First-principles data

compound	system	functional	remark	result
CO2 adsorbed on Ru(0001), with a quarter layer of O in hcp hollows (2×2)	coverage 0.99 per nm², intact	r2SCAN+rVV10	-	total Bader charge summed over the adsorbate atoms, net of nuclear charge -0.01 e; ΔΦ -0.33 eV
Mo(C₂H₅)F on Mo(110)	-	rev-vdW-DF2	-	q_Bader(ads) -0.59 e; ΔΦ_ads at an area of 1.12 nm² per adsorbate -0.51 eV; upper end of the adsorbate's harmonic vibrational spectrum 2988 cm-1
Si₂Cl₆ adsorbed on the clean Rh(111) surface	coverage 1.01 per nm², intact	r2SCAN+rVV10	at best metastable, as a reacted form is lower in r2SCAN+rVV10	total Bader charge summed over the adsorbate atoms, net of nuclear charge -0.10 e; ΔΦ -0.69 eV